First-principles data

formula, symmetry, system, method, remark, electronic DOS in a window of about ±0.4 eV centered on the Fermi energy [states/eV per atom]
Ta5NbAs3P3, P3m1, "B atom occupying a P lattice site (B_P) (site 1 of 3), 1/9 substitution", r2SCAN, -, 0.345
Ti2SiSb3, P-4m2, -, PBEsol, -, 0.395
Mg4Hf3ZrCu3AgIn4, R3m, -, BEEF-vdW, doubtful, 0.470
Pd5Au2Al, I4/mmm, "neutral Al vacancy (V_Al), periodic cell with 32 atoms", GAM, -, 0.868
TiSi2, P3_212, -, HSE12+SOC, -, 0.287
Ni3B, I-4, -, LDA, -, 0.867
MoNi6Al, P4/mmm, "neutral Mo vacancy (V_Mo), periodic cell with 32 atoms", BEEF-vdW, -, 0.784
Zr3AlC2 MAX phase, P63/mmc, "Mg substituting for Al, 1 in 6", PBEsol, -, 0.381